First-principles data

| formula | symmetry | case | method | remark | result |
|---|---|---|---|---|---|
| F-43m CdTe host with chlorine incorporated at 6.25% of the tellurium lattice positions (9.0×10²⁰ cm⁻³) | - | neutral dopants in a periodic supercell, lattice constants fixed at the undoped r2SCAN+rVV10 values, without SOC | HSE06 on r²SCAN geometries | this method missed its lab check | optical band gap widening of the undoped host with the same number of electrons in the rigid-band model 1.327 eV; rigid-band electron optical effective mass of the undoped host at equal carrier density 0.359 m0; bare plasma frequency ωp of the pristine host under rigid-band n-type doping to the same carrier density 1.86 eV |
| O vacancy with 2 H atoms added near the interface between amorphous Al₂O₃ and β-Ga₂O₃(2̄01) | - | a-Al₂O₃ side of interface 1, d = 3.1 Å | DFT-r2SCAN | one site in one model; a lower structure may be missing; the passivant doesn't stay bonded at the defect; its depth differs with its charge; not checked against measurements | passivation reaction energy (negative if exothermic) exchanging atoms with H2 molecules (Fermi level at mid-gap of β-Ga2O3) -1.30 eV |
| prereaction complex for gas-phase formation of Ge(OH)₄ and H₂ from GeH(OH)₃ and H₂O by protonolysis | - | spin multiplicity 1 | PBE0-D3(BJ)//ωB97X-D3(BJ) | not checked against measurements | ΔH(298 K) relative to separated reactants -33.6 kJ/mol |
| ZrSi₂ (zirconium disilicide) | Cmcm | antisite mixing between the sublattices, long-range order parameter S = 0.49, with 1 fully ordered and 0 fully disordered, static lattice, directionally averaged | r²SCAN + Kubo-Greenwood on PBEsol geometries | not checked against measurements; the lattice partly rebuilt itself on relaxing; a cell changed shape, which a film might not allow; not fully relaxed | residual (zero-temperature) resistivity 177 μΩ cm |
| α-quartz SiO2 | P3221 | S on O's site next to interstitial H, net spin 1 μB at charge 0 and 0 μB at charge -1, in a metastable form at charge 0 | DFT-r2SCAN | one charge is never the lowest (negative U); such values missed their lab check | PL band width W(0 K) for electron capture by the 0 state 0.53 eV; free-to-bound emission linewidth at 0 K (hole capture in charge state -1) 0.53 eV |
| rutile (titanium(IV) oxide) | - | rhodium-on-titanium substitution (RhTi), spin-polarized, total moment 1 μB at charge state 0 and 0 μB at charge state -1 | DFT-HSE06 | depends on the cell's size; such values missed their lab check | PL band width W(0 K) for electron capture by the 0 state 0.47 eV |
| a-In-Zn-O (cation ratio In:Zn = 5:1) | - | In atom (neighbours O at 2.03, 2.18, 2.22, 2.24, 2.24 and 2.32 Å; nearest metal In at 3.19 Å; 2.56 Å from the defect) at interstitial H (charge +1; as a hydroxyl; nearest metals Zn at 2.5 Å, In at 2.6 Å, In at 2.7 Å, In at 2.9 Å and In at 3.1 Å) | LAK ΔSCF on r²SCAN geometries | not checked against measurements; a learned potential made the glass; without the cell's charged background, about 0.2 eV higher per unit of positive charge | In 3d chemical shift in binding energy, referenced to the average of all In sites in the defect-free film -0.16 eV |
| a-Ga-Zn-O (cation ratio Ga:Zn = 5:1) | - | Ga atom (neighbours O at 1.82, 1.84, 1.86 and 1.87 Å; nearest metal Zn at 2.76 Å; 3.96 Å from the defect) at an O vacancy (charge +2; the missing O was bonded to 2 Ga and 1 Zn; nearest metals Zn at 2.2 Å, Ga at 2.4 Å, Ga at 2.9 Å, Zn at 3.3 Å and Ga at 3.3 Å) | LAK on r²SCAN geometries | such values missed their lab check; a learned potential made the glass; includes a lasting rearrangement of the glass | ⁷¹Ga QCC (C_Q) 12.2 MHz; EFG tensor asymmetry 0.29 |
| low-density a-InGaZnO₄ (ρ = 5.53 g/cm³) | - | nearest metal to an H on metal at an O vacancy holding one H (charge -1; with two electrons trapped on metals) | LAK on r²SCAN geometries | such values missed their lab check; a learned potential made the glass; some sites may ionize in a larger cell; some sites aren't minima in HSE06; some sites include a lasting rearrangement of the glass; most sites are probably less stable than at charge +1 | arithmetic mean of the unsigned ⁷¹Ga quadrupole couplings C_Q (eQV_zz/h) at 15 such gallium sites 20.8 MHz; absolute ⁷¹Ga C_Q (lowest of 15 sites where that metal is Ga) 10.9 MHz; absolute ⁷¹Ga C_Q (highest of 15 sites where that metal is Ga) 33.6 MHz; 1σ spread of the ⁷¹Ga NQCC (C_Q, absolute value) across 15 Ga-occupied sites 6.9 MHz |
| gaseous MoCl5(OMe2) | - | name: pentachloro(dimethyl ether)molybdenum | binary-encounter-Bethe (BEB) theory on Hartree-Fock orbitals with an ωB97M-V threshold | not checked against measurements; its ionization threshold is unsure | kiz (Maxwellian, Te = 2 eV) 3.8e-16 m³/s; kiz (Maxwellian, Te = 3 eV) 3.8e-15 m³/s |
| SiO2 on Si(110) | - | Si atom (bonded to 1 P at 2.34 Å and 3 Si at 2.35 to 2.40 Å; bonded to the added P; 0.8 Å into the Si from the interface) at a Si dangling bond (backed by two O and one Si) with P in place of the Si (charge 0; 1.5 Å into the amorphous SiO2 from the interface) in a stack | HSE06 ΔSCF | atoms' shifts narrowly missed their lab check; one small model of the interface; the frozen core made Si's shifts 12% too large in test molecules | Si 2p core-level shift (CLS) referenced to the same atom in the defect-free cell 0.07 eV |
| CH₃CH(CH₃)OH* → CH₃CH(CH₃)O* + H* on acac-precovered Ru(0001) (2.5 acac/nm²) | - | 1.59 nm² cell, acac: acetylacetonate | optB88-vdW//rev-vdW-DF2 | the same calculation in rev-vdW-DF2 missed its lab check on clean surfaces' barriers; the barrier may be too high, as the path starts above the reactants' lowest state | activation energy (Ea) relative to the adsorbed reactant state 0.91 eV |
| a-In-Ga-O (cation ratio In:Ga = 3:1) | - | In atom (with a share of the trapped electrons; neighbours O at 2.09, 2.15 and 2.32 Å; nearest metal In at 2.85 Å; 3.81 Å from the defect) at interstitial H (charge -1; as a hydroxyl; nearest metals In at 2.5 Å, In at 2.5 Å, In at 2.6 Å, In at 2.8 Å and In at 3.2 Å) | HSE06 on r²SCAN geometries | such values missed their lab check, which had only other elements; a learned potential made the glass; metals trap two of the electrons, and in HSE06 such forms are almost never as stable as charge +1; includes a lasting rearrangement of the glass | ¹¹⁵In NQCC (C_Q) 365 MHz; EFG tensor asymmetry 0.09 |
| CH₂/RhAl(110) adsorption system (Al/Rh-terminated, 7.9 CH₃/nm² preadsorbed) | - | slab area 1.01 × 10⁻¹⁴ cm² per cell | rev-vdW-DF2 | - | Bader charge on the adsorbate (net) -0.93 e; work function shift upon adsorption -0.27 eV; top harmonic vibrational frequency of the adsorbed species 2903 cm-1 |
| near-interface V_N, SiO₂ on the polar faces of Al₀.₂₅Ga₀.₇₅N | - | 5.9 Å inside Al₀.₂₅Ga₀.₇₅N from its N-polar (0001̄) interface with SiO₂ (interface 2), bonded to 2 Al and 2 Ga | TASK | one site in one model; a metastable level in HSE06; not converged with the cell's size; an unsure charge correction; the same calculation in HSE06 missed its lab check | energy of the +3/+2 transition level relative to the valence-band edge of Al₀.₂₅Ga₀.₇₅N 0.67 eV; energy of the +2/+1 transition level relative to the valence-band edge of Al₀.₂₅Ga₀.₇₅N 0.80 eV |
| the third transition state in the aqueous cleavage of the Si-N bond of Si(CH3)(OH)2-NHSiH3 (a cluster model of SiCN) by water (helped by NH3) | - | 3 further explicit waters, etchant at 1 mol/L, associative path; at this point: Si-N breaks | ωB97M-V/SMD//B3LYP-D4 | - | Wiberg index of the scissile Si–N bond to the leaving group 0.23; IAO charge on the central Si atom 1.77 e; leaving N atom charge (IAO) -0.96 e |